DFT results

reaction Ir(hfac)(CO)2(g) + BH3(g) → Ir(s) + BH2OC(CF3)(CHC(CF3)(O))(g) + 2 CO(g) + 1/2 H2(g), hfac: hexafluoroacetylacetonate by optB88-vdW//rev-vdW-DF2 (remark: this method missed its lab check, putting depositions too far uphill) => electronic energy change of the reaction, ΔE -0.37 eV, free energy change of the reaction at 200 °C, 1 bar of each gas -1.42 eV, free energy change of the reaction at 300 °C, 1 bar of each gas -1.62 eV, free energy change of the reaction at 400 °C, 1 bar of each gas -1.82 eV
reaction Ni(CH2CHCH2)2(g) → Ni(s) + 4/3 CH3CHCH2(g) + C2H2(g) by rev-vdW-DF2 (remark: this method missed its lab check, putting depositions too far uphill) => electronic energy change of the reaction, ΔE 0.97 eV, free energy change of the reaction at 200 °C, 1 bar of each gas -0.19 eV, free energy change of the reaction at 300 °C, 1 bar of each gas -0.42 eV, free energy change of the reaction at 400 °C, 1 bar of each gas -0.64 eV